Computed values

DFT-r2SCAN run on Ba2Te3O10 (#12) finished: mh* (2° from a) = 0.52 m_0, hole effective mass along the b axis = 0.82 m_0, hole effective mass at 2° from the normal to the ab plane = 15 m_0
DFT-r2SCAN run on AuIrS2 (#13) finished: closest Au–S contact distance = 2.34 Å, closest Ir–S contact distance = 2.34 Å
DFT-r2SCAN run on WPdPt4 (#47) (remark: metallic, and in good metals electrons carry most of the heat) finished: Pugh's ratio B/G = 2.64, longitudinal sound velocity = 4.55 km s⁻¹, speed of sound (transverse waves) = 2.28 km s⁻¹, average acoustic velocity = 2.56 km s⁻¹, ΘD = 308 K, κL,min = 0.83 W m⁻¹ K⁻¹
r2SCAN+rVV10 run on CsCrGeTe3 (#11) finished: me* along b = 0.62 m_0, effective electron mass at 18° to the ab-plane normal = 0.74 m_0, electron effective mass at 18° from the a axis = 2.7 m_0
DFT-r2SCAN run on Ba2Au4Ge3Bi (#115) finished: volume-specific absorption cross-section σ_abs/V of a small sphere in H₂O (400–700 nm) = 19 μm²/μm³, volume-specific absorption cross-section σ_abs/V of a small sphere in H₂O (700–1350 nm) = 7.3 μm²/μm³
r2SCAN+rVV10 run on Tl3SbS3 (#160) finished: shear modulus = 11.0 GPa, Young's modulus E = 28.6 GPa, ν = 0.31, mass per unit volume = 7.13 g/cm^3, bulk modulus (K) = 24.6 GPa, universal anisotropy index (5G_V/GR + KV/KR − 6) = 0.19
r2SCAN+U run on Tl2PbNpI8 (P2/m) finished: average QTAIM charge of Tl = 0.62 e, average QTAIM charge of Pb = 1.05 e, average QTAIM charge of Np = 1.94 e, average QTAIM charge of I = -0.53 e
DFT-r2SCAN run on Rb3Na2PuF9 (#164) finished: V/N = 17.9 A^3/atom
r2SCAN+rVV10 run on CsKAsP2 (#69) finished: V/N = 31.2 A^3/atom
DFT-r2SCAN run on Ti5Ag (#65) finished: resistivity–mean free path product along the worst axis = 32.4 ×10⁻¹⁶ Ω m²
DFT-r2SCAN run on Ag3Zn2Ga4 (#156) finished: Drude plasma frequency = 7.15 eV, root mean square (RMS) electron velocity on the Fermi surface = 11.2 ×10⁵ m/s, product of resistivity and mean free path = 11.6 ×10⁻¹⁶ Ω m², lowest Drude plasma frequency = 6.42 eV, max. plasma freq. = 7.50 eV, product of resistivity and electron mean free path along the most favourable axis = 10.5 ×10⁻¹⁶ Ω m²
DFT-r2SCAN run on TiV4W2 (#1) finished: V/N = 14.5 A^3/atom
DFT-r2SCAN run on Th2CmO6 (#164) finished: calculated band gap in the semiconducting spin channel = 3.75 eV
DFT-r2SCAN run on BaZnIn3 (I4mm) finished: stiffness coefficient c11 = 70.2 GPa, stiffness coefficient c12 = 19.6 GPa, stiffness coefficient c13 = 36.4 GPa, stiffness coefficient c33 = 71.2 GPa, stiffness coefficient c44 = 32.3 GPa, stiffness coefficient c66 = 27.5 GPa
DFT-r2SCAN run on SrMgBiH (#129) finished: ∂Eg/∂p = -68.7 meV/GPa, calculated volumetric deformation potential of the energy gap = 2.34 eV, bulk modulus (K) = 34.1 GPa
DFT-r2SCAN run on LuPdAs (P-62m) finished: stiffness coefficient c11 = 175 GPa, stiffness coefficient c12 = 87.0 GPa, stiffness coefficient c13 = 88.5 GPa, stiffness coefficient c33 = 193 GPa, stiffness coefficient c44 = 62.5 GPa